crystal  space group  system  method  remark  result
V₂Sn₂S₅Se₃  Pm, No. 6  Cl-on-Se substitution (Cl_Se) (site 2 of 3), 1 in 6  rVV10  -  substitution energy -1.43 eV
CaFAt  -  Lu-on-Ca substitution (Lu_Ca) in a sheet, 1 in 8  DFT (r2SCAN)  doubtful  electron affinity 2.18 eV
UPd₂Ga  Pnma, No. 62  Nb-on-U substitution (Nb_U), 25% Nb  PBEsol+SOC  -  density of states within about 0.4 eV of the Fermi level 1.415 states/eV per atom; net spin moment of the cell 5.042 μB; largest spin moment on one atom 1.630 μB; largest orbital moment on one atom, in size 2.495 μB
NbW2Mo3  Cmmm  (010) surface, 4.7 Å film  hybrid DFT (HSE06)  doubtful: it includes the strain energy of another functional's geometry  surface energy 4.45 J/m2
MgGa₂SnN₄  I4̄2m, No. 121  In-on-Sn substitution (In_Sn), 1 in 4  TM  doubtful: it includes the strain energy of another functional's geometry  substitution energy 1.81 eV
RbK₃Na₂As₂  P3m1, No. 156  (112̄0) facet, 5.3 Å film  DFT (LDA)  -  electron affinity 2.35 eV
Zr₂TiVS₈  P2/m, No. 10  -  HSE12  -  largest spin moment on one atom 1.101 μB
Mg₂Ti₃AlS₈  R3̄m, No. 166  neutral Mg-on-Ti antisite (Mg_Ti), 28-atom cell  hybrid DFT (HSE06)  -  density of states within about 0.4 eV of the Fermi level 0.102 states/eV per atom; spin polarisation near the Fermi level 65.84 %; net spin moment of the cell 4 μB; largest spin moment on one atom 0.837 μB
SrAg₂GaS₄  I4̄2m, No. 121  (1 0 0) facet, 13.5 Å film  MACE-MPA-0 (machine-learned potential)  -  surface energy 0.29 J/m2
Ba₂ZrTiO₆  P4mm, No. 99  Bi-on-Zr substitution (Bi_Zr), 1 in 4  DFT (PBEsol)  doubtful  substitution energy 8.25 eV
Ti₃AlC  C2/m, No. 12  Au-on-Ti substitution (Au_Ti), 1 in 21  SG4  -  density of states within about 0.4 eV of the Fermi level 0.703 states/eV per atom
Ti₄MnAu₃  P4/mmm, No. 123  neutral Ti-on-Au antisite (Ti_Au) (12-fold site), 32-atom cell  DFT (PBEsol)  -  mean outward shift of the defect site's first shell of neighbours -0.013 Å; largest shift of a host atom 0.083 Å